* tetragonal ZrNiSi (I4/mmm): DFT-PBEsol elastic constant C33 327.1 GPa, elastic constant C44 101.5 GPa, Poisson's ratio (Hill) 0.254, longitudinal sound speed in the polycrystalline material 6.751 km/s, transverse elastic wave velocity in the polycrystal 3.876 km/s, θ_D from the mean sound velocity 521.8 K
* tetragonal Hf5Ru4Co (P4/mmm): DFT-PBEsol elastic constant C33 372.0 GPa, elastic constant C44 75.72 GPa, Poisson's ratio (Hill) 0.303, longitudinal sound speed in the polycrystalline material 4.889 km/s, transverse elastic wave velocity in the polycrystal 2.600 km/s, θ_D from the mean sound velocity 341.6 K
* Sc2RuNi (P4/mmm): DFT-PBEsol elastic constant C33 229.7 GPa, elastic constant C44 53.97 GPa, Poisson's ratio (Hill) 0.297, longitudinal sound speed in the polycrystalline material 5.757 km/s, transverse elastic wave velocity in the polycrystal 3.091 km/s, θ_D from the mean sound velocity 411.6 K
* tetragonal IrNi2 (I4/mmm): DFT-HSE06 elastic constant C33 285.6 GPa, elastic constant C44 194.1 GPa, Poisson's ratio (Hill) 0.318
* rhombohedral Ta7Ir6 (R-3m): DFT-PBEsol elastic constant C33 520.9 GPa, elastic constant C44 99.37 GPa, Poisson's ratio (Hill) 0.298, longitudinal sound speed in the polycrystalline material 4.951 km/s, transverse elastic wave velocity in the polycrystal 2.657 km/s, θ_D from the mean sound velocity 349.2 K
* trigonal BaAlP2O8 (P-3m1): DFT-PBEsol elastic constant C33 88.47 GPa, elastic constant C44 37.19 GPa, Poisson's ratio (Hill) 0.267
* tetragonal Ti2TaRh3 (P4/mmm): DFT-PBEsol elastic constant C33 297.2 GPa, elastic constant C44 79.23 GPa, Poisson's ratio (Hill) 0.362, longitudinal sound speed in the polycrystalline material 5.406 km/s, transverse elastic wave velocity in the polycrystal 2.516 km/s, θ_D from the mean sound velocity 344.3 K
* tetragonal ZrRu2Si2 (I4/mmm): DFT-HSE06 elastic constant C33 346.1 GPa, elastic constant C44 82.68 GPa, Poisson's ratio (Hill) 0.296, longitudinal sound speed in the polycrystalline material 6.734 km/s, transverse elastic wave velocity in the polycrystal 3.627 km/s, θ_D from the mean sound velocity 485.3 K
* tetragonal K2HgGeSe4 (I-42m): DFT-PBEsol elastic constant C33 68.37 GPa, elastic constant C44 6.93 GPa, Poisson's ratio (Hill) 0.293, longitudinal sound speed in the polycrystalline material 2.712 km/s, transverse elastic wave velocity in the polycrystal 1.467 km/s, θ_D from the mean sound velocity 162.5 K
* CsCrSe2 (R-3m): DFT-PBEsol elastic constant C33 91.34 GPa, elastic constant C44 29.82 GPa, maximum local spin moment 3.003 Bohr magnetons, Poisson's ratio (Hill) 0.254, longitudinal sound speed in the polycrystalline material 3.911 km/s, transverse elastic wave velocity in the polycrystal 2.245 km/s
* rhombohedral CoCuO3 (R-3): DFT-r2SCAN elastic constant C33 303.8 GPa, elastic constant C44 36.23 GPa, Poisson's ratio (Hill) 0.394, longitudinal sound speed in the polycrystalline material 6.882 km/s, transverse elastic wave velocity in the polycrystal 2.882 km/s, θ_D from the mean sound velocity 467.4 K
* hexagonal Hf3Pt2Ag3 (P-62m): DFT-HSE06 elastic constant C33 195.3 GPa, elastic constant C44 51.26 GPa, maximum zone-centre phonon frequency ω_max of the modelled cell 163.5 cm-1, Poisson's ratio (Hill) 0.354, longitudinal sound speed in the polycrystalline material 3.760 km/s, transverse elastic wave velocity in the polycrystal 1.787 km/s
* NbIr4Al5 (P4/mmm): DFT-PBEsol elastic constant C33 304.9 GPa, elastic constant C44 140.1 GPa, Poisson's ratio (Hill) 0.272, longitudinal sound speed in the polycrystalline material 5.623 km/s, transverse elastic wave velocity in the polycrystal 3.148 km/s, θ_D from the mean sound velocity 433.3 K
* tetragonal ScTiCu4Al2 (I4_1/amd): DFT-PBEsol elastic constant C33 175.9 GPa, elastic constant C44 94.73 GPa, Poisson's ratio (Hill) 0.299, longitudinal sound speed in the polycrystalline material 5.970 km/s, transverse elastic wave velocity in the polycrystal 3.194 km/s, θ_D from the mean sound velocity 443.1 K
* tetragonal Mg2Pt5P2 (P4/mmm): DFT-PBEsol elastic constant C33 289.1 GPa, elastic constant C44 66.42 GPa, Poisson's ratio (Hill) 0.357, longitudinal sound speed in the polycrystalline material 4.432 km/s, transverse elastic wave velocity in the polycrystal 2.087 km/s, θ_D from the mean sound velocity 282.1 K
* tetragonal V3Rh2 (I4/mmm): DFT-PBEsol elastic constant C33 310.1 GPa, elastic constant C44 78.91 GPa, Poisson's ratio (Hill) 0.351, longitudinal sound speed in the polycrystalline material 5.958 km/s, transverse elastic wave velocity in the polycrystal 2.854 km/s, θ_D from the mean sound velocity 404.1 K